First-principles data

YCsSeS [P2<sub>1</sub>/m, no. 11] was studied in the study of doping limits (r2SCAN, against HSE06's band edges), where its lowest Fermi level attainable by p-type doping, referenced to the VBM equals -0.16 eV and its n-type dopability limit below the conduction-band minimum (CBM) equals -0.65 eV.
Within the study of doping limits (r2SCAN, against HSE06's band edges), HfCuNaSe<sub>3</sub> [P2<sub>1</sub>/m, no. 11] is found to have a lowest Fermi level attainable by p-type doping, referenced to the VBM of -0.62 eV and an n-type dopability limit below the conduction-band minimum (CBM) of 0.22 eV.
MgCu<sub>2</sub>SiS<sub>4</sub> [I-4, no. 82] was studied in the study of doping limits (r2SCAN, against HSE06's band edges), where its lowest Fermi level attainable by p-type doping, referenced to the VBM equals 0.45 eV and its n-type dopability limit below the conduction-band minimum (CBM) equals 1.90 eV.
Be<sub>4</sub>ZnSe<sub>5</sub> [I-4, no. 82] was studied in the study of doping limits (r2SCAN, against HSE06's band edges), where its lowest Fermi level attainable by p-type doping, referenced to the VBM equals -0.57 eV and its n-type dopability limit below the conduction-band minimum (CBM) equals 0.73 eV.
GaKTe<sub>2</sub> [I4/mcm, no. 140] was studied in the study of doping limits (r2SCAN+rVV10, against HSE06's band edges), where its lowest Fermi level attainable by p-type doping, referenced to the VBM equals -0.46 eV and its n-type dopability limit below the conduction-band minimum (CBM) equals -0.30 eV.
LiAgZnSiO4 [Pc] was studied in the study of doping limits (r2SCAN, against HSE06's band edges), where its lowest Fermi level attainable by p-type doping, referenced to the VBM equals 0.85 eV, its n-type dopability limit below the conduction-band minimum (CBM) equals 1.22 eV and its lower of the two doping limits, each measured into the gap from its band edge equals 0.85 eV.
Within the study of doping limits (r2SCAN, against HSE06's band edges), Ba3PtO4 [C2/m] is found to have a lowest Fermi level attainable by p-type doping, referenced to the VBM of -0.48 eV and an n-type dopability limit below the conduction-band minimum (CBM) of 0.42 eV.
Cu<sub>2</sub>BaTe<sub>2</sub> [Pnma, no. 62] was studied in the study of doping limits (r2SCAN, against HSE06's band edges), where its lowest Fermi level attainable by p-type doping, referenced to the VBM equals -0.56 eV and its n-type dopability limit below the conduction-band minimum (CBM) equals 1.09 eV.